First-principles data

| Formula | Space group | System | Method | Remark | Result | measured |
|---|---|---|---|---|---|---|
| alpha-ThSi2-type LaGe2 | - | DFT-r2SCAN optimised crystal structure | LAK + Boltzmann transport with a constant mean free path | not checked against measurements | transverse orbital magnetoresistance Δρ/ρ at Bλ = 100 T nm (averaged over three axes) 3.1 %; transverse orbital magnetoresistance Δρ/ρ at Bλ = 1000 T nm (averaged over three axes) 80 %; orbital LMR at B × MFP = 100 T nm (mean of three axes) 1.8 %; orbital LMR at B × MFP = 1000 T nm (mean of three axes) 30 % | - |
| m-HfO2 | - | bromine-on-oxygen substitution, O site, CN = 3 (Hf), d_avg = 2.08 Å, M = 0 μB (q = +3), 1 μB (q = +2) | r2SCAN | it has rearranged away from the named sites; one charge is never the lowest (negative U); the host also self-traps holes; from an extrapolated curve; such barriers missed their lab check, and real ones can be far lower | nonradiative hole capture barrier in the Marcus approximation, charge state +2 before capture 0.35 eV | - |
| alpha-Al2O3 | R-3c | P on Al's site, charge -2, atom: Al with 6 O at 1.82 to 2.35 Å, 2.5 Å from the defect | HSE06 ΔSCF on r²SCAN geometries | such values missed their lab check, which had only other elements | ΔBE(Al 2p) vs. defect-free bulk -0.69 eV | - |
| monoclinic ZrO2 | P21/c | arsenic-on-zirconium substitution, charge 0, spin 1/2, about C1 symmetry, nucleus: O with 1 As at 1.78 Å and 2 Zr at 2.18 to 2.25 Å, 1.78 Å from the atom with the most spin | PBEsol on HSE06 geometries | this charge is never the stable one | a_iso(¹⁷O) -35.3 MHz; ¹⁷O axial hyperfine parameter b with A∥ = a + 2b -14.0 MHz; nuclear quadrupole coupling constant of ¹⁷O -6.62 MHz; spin density integrated over the atom's Voronoi cell 0.085 electrons | - |
| Y in place of Hf paired with a vacancy of O at the 180° domain wall on (010) in polar orthorhombic (Pca21) Hf0.5Zr0.5O2 | - | with the tetragonal pattern kept and the polar layers in register, cations ordered in planes that alternate along c, charge +1, defect at (0, 0, 0) and (-0.25, -0.25, -0.25) of the non-polar parent's cell, 3-fold O site, one defect per 53 Å² of wall, wall moving with oxygen staying in its cation tetrahedron | PBEsol on r²SCAN+rVV10 geometries | not checked against measurements | Eb of the pristine domain wall (same wall area) 0.127 eV | - |
| 4H-SiC | - | defect pair of an interstitial fluorine atom and a nitrogen-on-carbon substitution, 4H polytype, charge +1, spin 1/2, on the quasi-cubic site of C, about Cs symmetry, nucleus: F with 2 Si at 1.63 to 2.00 Å, part of the defect, 1.95 Å from the atom with the most spin | PBEsol on HSE06 geometries | this charge is never the stable one; in a test radical the isotropic part was over 25% off the all-electron value | a_iso(¹⁹F) 372 MHz; ¹⁹F dipolar hyperfine coupling T (A∥ = A_iso + 2T) 151 MHz | - |
| aluminum nitride (AlN) | P63mc | ordered alloy with gallium at a site fraction x = 1/2 on the aluminum sublattice, wurtzite phase, neutral P3m1 AlGaN2 cell with complete (0001) layers of Ga, sheared on the (10-10) plane in the [-12-10] direction, remaining stresses relaxed to zero | RPBE | not checked against measurements; earlier instabilities weren't tested | theoretical strength in shear τth (first local maximum of the Cauchy stress) 18.7 GPa; critical engineering shear strain at the stress peak 26.3 %; change in ideal shear strength relative to the pure host 4.0 % | - |
| the reaction TiBr4* + H* → TiBr3* + HBr* on Al-terminated Al3Ti(110) | - | - | optB88-vdW//rev-vdW-DF2 | the same calculation in rev-vdW-DF2 missed its lab check; the program warned about an electronic state; only an estimate, as no saddle converged | activation energy relative to the separately adsorbed reactants 1.69 eV | - |
| orthorhombic hafnium silicide (HfSi) | Pnma | at stoichiometry | PBEsol + transition-state theory with r²SCAN vibrations | the same calculation in r2SCAN missed its lab check on diffusion in compounds; a lower path may exist | -d ln D/d(1/kBT) at 300 °C, D being the net-transport (not tracer) diffusivity of Hf along a 6.17 eV; lg D of Hf parallel to a at 100 °C, mass-transport diffusivity rather than tracer diffusivity, D in cm² s⁻¹ -83.1; lg D of Hf parallel to a at 300 °C, mass-transport diffusivity rather than tracer diffusivity, D in cm² s⁻¹ -54.0; lg D of Hf parallel to a at 400 °C, mass-transport diffusivity rather than tracer diffusivity, D in cm² s⁻¹ -45.9 | - |
| Al3Sc on Al/Sc-terminated Al3Sc(111) (thermal ALD, dosing order: Sc(Me-amd)3, Al(CH3)3) | - | doses: 10 Pa for 2 s then 100 Pa for 10 s, with 5 s purges, Me-amd: N,N'-dimethylacetamidinate | a mean-field microkinetic model on optB88-vdW//rev-vdW-DF2 (worse than guessing on published processes) | this model missed its lab check; the precursor already loosens a ligand as it lands; the model has no sink for the precursor's carbon, so any that stays limits growth; no growth of Al3Sc, with solid ScN favoured; that may be false, as this functional puts deposition too far uphill; not yet steady | net growth per cycle (GPC) of Al at 100 °C 0.0096 atoms/nm²; net growth per cycle (GPC) of Sc at 100 °C 0.00 atoms/nm² | - |
| gas-phase reaction Rh(EtCp)(cod) → RhH(cod) + cyclo[C(CHCH3)CHCHCHCH] | - | cod: 1,5-cyclooctadiene | ωB97M-V//PBE0-D3(BJ) | not checked against measurements | enthalpy of reaction at 298 K 321.5 kJ/mol | - |
| pristine Si(100) in the p(2×2) asymmetric-dimer structure | - | band of the umbrella of CH3 bonded to Si (3 modes per cell) at the reacting site after the step SiMe3(NMe2) → SiMe3* + NMe2*, cell area 1.2 nm² | r²SCAN+rVV10 | the product may have lower forms | lower end of the band's harmonic frequency range 1243 cm⁻¹; maximum harmonic wavenumber among the band's modes 1264 cm⁻¹; ω_harm for an E-field along the surface normal 1252 cm⁻¹; harmonic wavenumber ν̃ probed by an in-plane electric field 1246 cm⁻¹ | - |
| C-type Y2O3 | - | silicon-on-yttrium substitution, charge +1, on the Y site with 6 O at 2.25 to 2.33 Å, atom: O with 1 Si at 1.69 Å and 3 Y at 2.44 to 2.50 Å, 1.7 Å from the defect | r²SCAN ΔSCF | such values missed their lab check | ΔBE(O 1s) vs. defect-free bulk 1.43 eV; initial-state component of the oxygen 1s XPS chemical shift, referenced to the defect-free host 1.02 eV; screening contribution to the O 1s binding-energy shift with respect to the pristine crystal 0.41 eV | - |
| adsorbate-free (111) surface of CoSi2 with Si/Co/Si as its top three atomic layers | - | F atom (bonded to Ti, and to Si of the surface; one of 2 alike) of intact adsorbed TiF4, θ = 0.91 nm⁻² | PBEsol ΔSCF on r²SCAN+rVV10 geometries | its lab check passed, but had no case like this | F 1s core-level binding energy (CLBE, Fermi-level reference, aligned to one measured peak) 685.61 eV | - |
| amorphous InGaZnO4 of low density (5.53 g/cm³) | - | In atom (with a share of the trapped electrons; neighbours O at 2.10, 2.36, 2.55 and 2.60 Å; nearest metal In at 3.32 Å; 1.81 Å from the defect) at an O vacancy (charge 0; the missing O was bonded to 3 In; nearest metals In at 1.8 Å, In at 2.3 Å, In at 2.3 Å, Ga at 3.6 Å and Zn at 3.6 Å) | r²SCAN ΔSCF | not checked against measurements; a learned potential made the glass | In 3d core-level shift (CLS) from the mean In binding energy in the pristine film -0.65 eV | - |
| gaseous BHCl2 | - | name: dichloroborane | ωB97M-V//ωB97X-D3(BJ) | - | boron 2p content of the orbital containing the added electron in the relaxed negative ion 56 %; chlorine 3p content of the orbital containing the added electron in the relaxed negative ion 19 %; boron 2s content of the orbital containing the added electron in the relaxed negative ion 12 %; portion of the geometry-optimised anion's extra-electron orbital falling outside the shells occupied in the free atoms 12 %; rms radius of the added electron's orbital at the anion equilibrium geometry 1.8 angstrom | - |
| beta-Si3N4 | P63/m | erbium-on-silicon substitution | DD-RSH-CAM | this method missed its lab check; 4f levels left out | (0/1-) defect level above the top of the valence band 1.25 eV; (0/1-) defect level below the bottom of the conduction band 5.63 eV | - |
| α-quartz SiO2 | - | defect pair of a nitrogen-on-oxygen substitution and a boron-on-silicon substitution, charge -1, spin 1/2, about C1 symmetry, nucleus: Si with 4 O at 1.58 to 1.63 Å, 3.71 Å from the atom with the most spin | PBEsol on HSE06 geometries | - | spin density integrated over the atom's Voronoi cell 0.003 electrons | - |
| oxidation reaction of SiH2(GeH3)-GeH3 (cluster representation of SiGe) at its Si–Ge bond with the aqueous H2O2/F⁻ system | - | stepwise oxidation mechanism, with 3 additional explicit waters, etchant as a preformed complex at 1 M | PBE0-D3(BJ)/SMD//B3LYP-D4 | this method missed its lab check; ωB97M-V's barriers for Ge and SiGe are far above those from measured etch rates | ΔG‡ at 25 °C (maximum rise in G from the reactants or any prior minimum) 94.0 kJ/mol; log10(k_Eyring/s⁻¹) per bond at 25 °C with 1 mol/L pre-associated etchant -3.7 | - |
| zinc-blende ZnSe | - | chlorine-on-selenium substitution | DD-RSH-CAM + a hydrogenic model with r²SCAN's band mass | this method missed its lab check | (1+/0) defect level above the top of the valence band 3.06 eV; (1+/0) defect level below the bottom of the conduction band 0.02 eV | ZnSe (F-43m): defect level below the conduction band = 26.9 meV (for Cl, shallow donor), defect level below the conduction band = 26.2 meV (for Cl, donor) |
| cubic Ag | Fm-3m | - | RPBE + Boltzmann transport | - | phonon-limited electron mean free path at 295 K, calculated as ρλ divided by the phonon-limited resistivity 41.4 nm; current-weighted electron MFP at 295 K 42.6 nm | - |
| amorphous In-Ga-Zn-O (In:Ga:Zn = 1:3:2) | - | Ga atom (bonded to 4 O; 3.47 Å from the defect) at an O vacancy holding two H (charge 0; as two H on metals; the missing O was bonded to 2 In, 1 Ga and 1 Zn; nearest metals In at 1.6 Å, Ga at 1.8 Å, Zn at 2.7 Å, In at 3.3 Å and Ga at 3.8 Å) | LAK on r²SCAN geometries | such values missed their lab check; a learned potential made the glass; the structure isn't a minimum in HSE06; includes a lasting rearrangement of the glass; the sign means little, as η is near 1 | ⁷¹Ga quadrupolar coupling constant C_Q -11.2 MHz | - |
| Mo(CO)6/W(110), clean surface | - | undissociated, 0.88 molecules/nm² | r²SCAN+rVV10 | at best metastable, as a reacted form is lower in r2SCAN+rVV10 | net Bader charge of the adsorbate -3.40 e; work function change upon adsorption -0.09 eV | - |
| CH3N(C)CH2CH2N(C)CH3 adsorbed on Al/Co-terminated CoAl(110) | - | - | rev-vdW-DF2 | this method missed its lab check | E_form (ref. CH4(g), NH3(g), H2(g)) 5.03 eV | - |